Calculated properties

At the r²SCAN ΔSCF on r²SCAN+rVV10 geometries level, an Al atom (in C5H13AlO; bonded to O and 2 C, and to Si of the surface) of reacted AlMe2(OiPr) (inserted into a surface Si-Si bond) on 2×1-reconstructed Si(100) slab with both atoms of every dimer singly H-terminated (surface coverage 0.85 nm⁻²) (remark: not checked against measurements; other products may be lower) shows a ΔBE(Al 2p3/2) vs. Al bonded to O and 2 C in AlMe2(OiPr) gas of -2.03 eV, an initial-state part of the Al 2p3/2 shift (relative to Al bonded to O and 2 C in gaseous AlMe2(OiPr)) of 0.09 eV and a final-state (screening) part of the Al 2p3/2 shift (relative to Al bonded to O and 2 C in gaseous AlMe2(OiPr)) of -2.12 eV.
At the PBEsol on r²SCAN+rVV10 geometries level, the 180° DW on (112̄0) in wurtzite-type Al₀.₅₈₃In₀.₄₁₇N (armchair inversion domain wall, one random 240-site supercell) (remark: not checked against measurements) shows an EDW of 261 mJ/m² and a mean areal energy barrier for flat-wall motion over one step of 290 mJ/m².
According to RPBE//rev-vdW-DF2, the H-transfer step from adsorbed CH₂CHCHCH to the Mo(110) surface, CH₂CHCHCH* → CHCHCHCH* + H* has an activation barrier relative to the adsorbed reactant of 0.33 eV.
At the LAK on r²SCAN geometries level, an O atom (bonded to 2 In and 1 Zn at 1.91 to 2.13 Å) in InGaZnO₄ (amorphous, low density, 5.24 g/cm³) (pristine structure from quench run 8) (remark: such values missed their lab check; a learned potential made the glass) shows a ¹⁷O quadrupole coupling constant (C_Q) of 2.35 MHz.
At the r2SCAN level, antipolar o-ZrO₂ (Pbca) with 6.25% Sb cation substitution compensated by 1.56% vacancies on the O sublattice (fully relaxed, single Zr₃₀Sb₂O₆₃ SQS) (remark: not checked against measurements) shows a shortest pseudocubic lattice parameter of 5.056 Å, an intermediate pseudocubic lattice parameter of 5.122 Å and a longest pseudocubic lattice constant of 5.290 Å.
At the a collision-limit estimate on CCSD(T)//PBE0-D3(BJ) level, the gas-phase reaction TaCl4(NEt2) → TaCl3(NEt2) + Cl (remark: not checked against measurements) shows an upper-limit estimate of log10(k∞ / s⁻¹) at T = 200 °C of -22.5, an upper-limit estimate of log10(k∞ / s⁻¹) at T = 300 °C of -15.5 and an upper-limit estimate of log10(k∞ / s⁻¹) at T = 400 °C of -10.7.
According to ωB97X-D3(BJ), gaseous ClNO2 (name: nitryl chloride) has a Hirshfeld atomic charge of N of 0.25 e, a q_Hirshfeld per O atom of -0.13 e and a Hirshfeld atomic charge of Cl of 0.01 e.
At the r²SCAN+rVV10 level, the reaction F(g) → F(surface) on bare Cu(111) following fluorine adsorption, 27.3 × 10¹⁴ cm⁻² F added (in-plane supercell area: 0.66 nm2) (remark: this method missed its lab check; a rebuilt layer, which a real surface needn't reach) shows a mean ΔE_rxn from zero up to this coverage of -3.69 eV.